r2SCAN+rVV10 and r2SCAN run on TlNb2PS10 (Pc) finished: single-crystal elastic constant C11 = 35.9 GPa, single-crystal elastic constant C12 = 10.8 GPa, single-crystal elastic constant C13 = 17.6 GPa, single-crystal elastic constant C22 = 35.9 GPa, single-crystal elastic constant C23 = 15.7 GPa, single-crystal elastic constant C33 = 91.7 GPa